Calculated properties

- SnScKF6 (P3, trigonal): r2SCAN meta-GGA per-atom electron population of the occupied Sn(5p) states 0.8, DOS-weighted average of E − E_VBM over occupied Sn 5p states -3.56 eV, per-atom electron population of the occupied F(2p) states 5.6, DOS-weighted average of E − E_VBM over occupied F 2p states -3.34 eV
- Rh4NiNb4 (I4/mmm, tetragonal): r2SCAN meta-GGA per-atom electron population of the occupied Nb(4d) states 4.1, occupied Nb 4d band center relative to the Fermi level -2.83 eV, per-atom electron population of the occupied Ni(3d) states 8.8, occupied Ni 3d band center relative to the Fermi level -2.16 eV, per-atom electron population of the occupied Rh(4d) states 8.2, occupied Rh 4d band center relative to the Fermi level -3.42 eV
- RbSO2Br (Pmmn, orthorhombic): r2SCAN+rVV10 per-atom electron population of the occupied O(2p) states 4.8, DOS-weighted average of E − E_VBM over occupied O 2p states -4.21 eV
- Ra2Cu2CmNbO8 (P4/mmm): r2SCAN+U per-atom electron population of the occupied Cu(3d) states 9.3, DOS-weighted average of E − E_VBM over occupied Cu 3d states -4.30 eV, Cm 6d orbital occupancy per atom 1.2, occupied Cm 6d band center relative to the VBM -3.68 eV, Cm 5f orbital occupancy per atom 7.1, occupied Cm 5f band center relative to the VBM -1.28 eV
- SnTl2Cl2F4 (C2/m, monoclinic): r2SCAN+rVV10 per-atom electron population of the occupied Sn(5p) states 0.8, DOS-weighted average of E − E_VBM over occupied Sn 5p states -4.26 eV, per-atom electron population of the occupied Cl(3p) states 5.4, DOS-weighted average of E − E_VBM over occupied Cl 3p states -1.86 eV, per-atom electron population of the occupied F(2p) states 5.6, DOS-weighted average of E − E_VBM over occupied F 2p states -3.08 eV
- AgGaMo2O8 (P-3m1): r2SCAN meta-GGA per-atom electron population of the occupied Mo(4d) states 3.4, DOS-weighted average of E − E_VBM over occupied Mo 4d states -4.42 eV, per-atom electron population of the occupied O(2p) states 4.8, DOS-weighted average of E − E_VBM over occupied O 2p states -2.83 eV
- LiGeVO5 (P21/m, monoclinic): r2SCAN meta-GGA per-atom electron population of the occupied O(2p) states 4.9, DOS-weighted average of E − E_VBM over occupied O 2p states -2.56 eV
- Ni2CaSb (R-3m, rhombohedral): r2SCAN meta-GGA per-atom electron population of the occupied Ni(3d) states 9.1, occupied Ni 3d band center relative to the Fermi level -1.72 eV, per-atom electron population of the occupied Sb(5s) states 1.6, occupied Sb 5s band center relative to the Fermi level -10.68 eV, per-atom electron population of the occupied Sb(5p) states 4.1, occupied Sb 5p band center relative to the Fermi level -4.07 eV
- W2UK2O10 (Pnma, orthorhombic): r2SCAN meta-GGA per-atom electron population of the occupied K(3p) states 6.0, DOS-weighted average of E − E_VBM over occupied K 3p states -11.21 eV, per-atom electron population of the occupied U(6d) states 1.6, DOS-weighted average of E − E_VBM over occupied U 6d states -3.21 eV, per-atom electron population of the occupied U(5f) states 2.6, DOS-weighted average of E − E_VBM over occupied U 5f states -1.73 eV
- C12H8Cl2CoN4 (Fdd2, orthorhombic): r2SCAN+rVV10 per-atom electron population of the occupied Co(3d) states 7.3, DOS-weighted average of E − E_VBM over occupied Co 3d states -1.98 eV, per-atom electron population of the occupied C(2p) states 2.5, DOS-weighted average of E − E_VBM over occupied C 2p states -5.73 eV, per-atom electron population of the occupied N(2p) states 3.4, DOS-weighted average of E − E_VBM over occupied N 2p states -4.43 eV
- La4Bi2AsN2 (C2/m): r2SCAN+rVV10 per-atom electron population of the occupied La(5d) states 1.8, occupied La 5d band center relative to the Fermi level -2.30 eV, per-atom electron population of the occupied La(4f) states 0.2, occupied La 4f band center relative to the Fermi level -1.42 eV, per-atom electron population of the occupied Bi(6s) states 1.7, occupied Bi 6s band center relative to the Fermi level -10.26 eV
- Sb2Se (Cmm2, orthorhombic): r2SCAN+rVV10 per-atom electron population of the occupied Sb(5s) states 1.8, occupied Sb 5s band center relative to the Fermi level -9.32 eV, per-atom electron population of the occupied Sb(5p) states 3.0, occupied Sb 5p band center relative to the Fermi level -3.77 eV, per-atom electron population of the occupied Se(4p) states 4.4, occupied Se 4p band center relative to the Fermi level -3.32 eV
- AsTeS3 (P21/c, monoclinic): r2SCAN+rVV10 per-atom electron population of the occupied As(4s) states 1.8, DOS-weighted average of E − E_VBM over occupied As 4s states -10.98 eV, per-atom electron population of the occupied As(4p) states 2.7, per-atom electron population of the occupied Te(5s) states 1.9, DOS-weighted average of E − E_VBM over occupied Te 5s states -11.47 eV, per-atom electron population of the occupied Te(5p) states 3.3
- Mg6In2N (P4/mmm): r2SCAN meta-GGA per-atom electron population of the occupied In(5s) states 1.7, occupied In 5s band center relative to the Fermi level -5.81 eV, per-atom electron population of the occupied In(5p) states 3.5, occupied In 5p band center relative to the Fermi level -2.44 eV, per-atom electron population of the occupied N(2p) states 5.0, occupied N 2p band center relative to the Fermi level -3.90 eV
- Tc3LaO12 (R3c, rhombohedral): r2SCAN meta-GGA per-atom electron population of the occupied La(5d) states 1.1, DOS-weighted average of E − E_VBM over occupied La 5d states -2.44 eV, per-atom electron population of the occupied La(4f) states 0.2, DOS-weighted average of E − E_VBM over occupied La 4f states -1.21 eV, per-atom electron population of the occupied Tc(4d) states 4.2, DOS-weighted average of E − E_VBM over occupied Tc 4d states -3.90 eV
- Na2AcPuTe4 (P2/m): r2SCAN+rVV10 per-atom electron population of the occupied Te(5s) states 1.7, DOS-weighted average of E − E_VBM over occupied Te 5s states -10.29 eV, per-atom electron population of the occupied Te(5p) states 4.7, DOS-weighted average of E − E_VBM over occupied Te 5p states -1.90 eV
- Sr5V3O13 (P63/m): r2SCAN meta-GGA per-atom electron population of the occupied V(3d) states 3.0, DOS-weighted average of E − E_VBM over occupied V 3d states -2.64 eV, per-atom electron population of the occupied O(2p) states 5.0, DOS-weighted average of E − E_VBM over occupied O 2p states -1.50 eV
- Sc5Rh (C2/m): r2SCAN meta-GGA per-atom electron population of the occupied Sc(3d) states 1.8, occupied Sc 3d band center relative to the Fermi level -1.22 eV, per-atom electron population of the occupied Rh(4d) states 8.4, occupied Rh 4d band center relative to the Fermi level -2.94 eV
- Ni5Lu3O12 (Ia-3d, cubic): r2SCAN+U per-atom electron population of the occupied O(2p) states 5.0, DOS-weighted average of E − E_VBM over occupied O 2p states -3.11 eV
- PtPd3Mn (Cmcm, orthorhombic): r2SCAN meta-GGA per-atom electron population of the occupied Mn(3d) states 5.4, occupied Mn 3d band center relative to the Fermi level -2.89 eV, per-atom electron population of the occupied Pd(4d) states 9.4, occupied Pd 4d band center relative to the Fermi level -2.59 eV, per-atom electron population of the occupied Pt(5d) states 9.0, occupied Pt 5d band center relative to the Fermi level -2.82 eV
- HfTi2Te (Pnma): r2SCAN meta-GGA per-atom electron population of the occupied Te(5p) states 4.3, occupied Te 5p band center relative to the Fermi level -5.52 eV
- SnGa3Ag3 (P63/mmc, hexagonal): r2SCAN meta-GGA per-atom electron population of the occupied Ag(4d) states 9.8, occupied Ag 4d band center relative to the Fermi level -5.18 eV, per-atom electron population of the occupied Ga(4s) states 1.3, occupied Ga 4s band center relative to the Fermi level -5.58 eV, per-atom electron population of the occupied Ga(4p) states 2.0, occupied Ga 4p band center relative to the Fermi level -3.65 eV
- CoZrHf2 (P4/mmm, tetragonal): r2SCAN meta-GGA per-atom electron population of the occupied Hf(5d) states 3.1, occupied Hf 5d band center relative to the Fermi level -1.89 eV, per-atom electron population of the occupied Zr(4d) states 3.2, occupied Zr 4d band center relative to the Fermi level -1.28 eV, per-atom electron population of the occupied Co(3d) states 7.8, occupied Co 3d band center relative to the Fermi level -2.41 eV
- rhombohedral UGd6O12: r2SCAN meta-GGA per-atom electron population of the occupied Gd(5d) states 1.2, DOS-weighted average of E − E_VBM over occupied Gd 5d states -2.28 eV, per-atom electron population of the occupied Gd(4f) states 7.1, DOS-weighted average of E − E_VBM over occupied Gd 4f states -2.08 eV, per-atom electron population of the occupied U(6d) states 1.7, DOS-weighted average of E − E_VBM over occupied U 6d states -3.53 eV
- Ca2ZnN2 (I4/mmm): r2SCAN meta-GGA per-atom electron population of the occupied Zn(3d) states 9.9, DOS-weighted average of E − E_VBM over occupied Zn 3d states -7.14 eV, per-atom electron population of the occupied N(2p) states 4.8, DOS-weighted average of E − E_VBM over occupied N 2p states -1.84 eV
- ordered Mg1.5Zn4.5Al (Immm, orthorhombic): r2SCAN meta-GGA per-atom electron population of the occupied Zn(3d) states 10, occupied Zn 3d band center relative to the Fermi level -7.83 eV, per-atom electron population of the occupied Al(3p) states 3.5, occupied Al 3p band center relative to the Fermi level -3.79 eV
- SnGaBiO5 (C2/c, monoclinic): r2SCAN meta-GGA per-atom electron population of the occupied Ga(4p) states 0.8, DOS-weighted average of E − E_VBM over occupied Ga 4p states -3.53 eV, per-atom electron population of the occupied Sn(5s) states 0.6, DOS-weighted average of E − E_VBM over occupied Sn 5s states -6.61 eV, per-atom electron population of the occupied Sn(5p) states 0.9, DOS-weighted average of E − E_VBM over occupied Sn 5p states -4.04 eV
- SnLa4SbN (Cmcm, orthorhombic): r2SCAN+rVV10 per-atom electron population of the occupied N(2p) states 3.8, occupied N 2p band center relative to the Fermi level -3.24 eV
- Sc13Al2 (P-1): r2SCAN meta-GGA per-atom electron population of the occupied Sc(3d) states 1.9, occupied Sc 3d band center relative to the Fermi level -0.88 eV, per-atom electron population of the occupied Al(3p) states 2.8, occupied Al 3p band center relative to the Fermi level -1.91 eV
- W6TaTi2 (C2/m, monoclinic): r2SCAN meta-GGA per-atom electron population of the occupied Ti(3d) states 2.9, occupied Ti 3d band center relative to the Fermi level -1.60 eV, per-atom electron population of the occupied Ta(5d) states 4.0, occupied Ta 5d band center relative to the Fermi level -2.22 eV, per-atom electron population of the occupied W(5d) states 5.0, occupied W 5d band center relative to the Fermi level -2.35 eV
- Ru4Ta3Ge (Pmmm, orthorhombic): r2SCAN meta-GGA per-atom electron population of the occupied Ta(5d) states 3.8, occupied Ta 5d band center relative to the Fermi level -3.69 eV, per-atom electron population of the occupied Ru(4d) states 7.3, occupied Ru 4d band center relative to the Fermi level -3.40 eV, per-atom electron population of the occupied Ge(4s) states 1.4, occupied Ge 4s band center relative to the Fermi level -9.94 eV
- LiMnPu2O8 (Cmmm): r2SCAN+U per-atom electron population of the occupied O(2p) states 4.6, DOS-weighted average of E − E_VBM over occupied O 2p states -2.90 eV